Simulation summary

ωB97X-D3(BJ) predicts that the protonolysis reaction MoOCl4(g) + CH3CH2OH(g) → MoO(CH3CH2O)Cl3(g) + HCl(g) has a d(Mo–O) of the new bond in the first product of 1.82 Å, a Mayer bond order (MBO) of the newly formed Mo–O bond in the first product of 1.13, a net atomic charge of Mo in the first product by Hirshfeld partitioning of 0.85 e, a length of the newly formed H–Cl bond in the second product of 1.28 Å and a H-Cl Mayer BO (bond formed, product 2) of 0.99. ωB97X-D3(BJ) predicts that the gas-phase reaction MoH2Cp2 + Si(OCH3)(OSiH3)3 → MoH(OSi(OSiH3)3)Cp2 + CH4 (second reactant: a molecular model of a methoxy group; surface modeled: silica) has a d(Mo–O) of the new bond in the first product of 2.07 Å, a Mayer bond order (MBO) of the newly formed Mo–O bond in the first product of 0.58, a net atomic charge of Mo in the first product by Hirshfeld partitioning of 0.51 e, a length of the newly formed C–H bond in the second product of 1.10 Å, a C-H Mayer BO (bond formed, product 2) of 1.00 and a Hirshfeld (stockholder) charge on the second product's C atom of -0.17 e.